Hf3TaPd2 [P4mm], with the lattice vectors of Hf3ZrPd2 | GGA-PBEsol | electronic DOS in a window of about ±0.2 eV centered on the Fermi energy: 0.650 states/eV per atom | intraband plasma frequency ω_p (isotropic average): 3.658 eV | in-plane Drude plasma frequency: 4.062 eV | ħω_p,c: 2.671 eV | ρ_0λ averaged over transport directions: 16.02 10⁻¹⁶ Ω m² | ρ_0λ within the basal plane: 12.70 10⁻¹⁶ Ω m²
Mg4Pt2GaSi [P-6m2] | vdW-DF-cx | electronic DOS in a window of about ±0.2 eV centered on the Fermi energy: 0.158 states/eV per atom
Pd4AuIn [C2/m], at 9 GPa | WC | electronic DOS in a window of about ±0.2 eV centered on the Fermi energy: 0.466 states/eV per atom
Pt2Mo-type VNi2 [Immm] | vdW-DF3-opt1 | electronic DOS in a window of about ±0.2 eV centered on the Fermi energy: 0.847 states/eV per atom | Fermi velocity averaged over the Fermi surface: 3.562 10⁵ m/s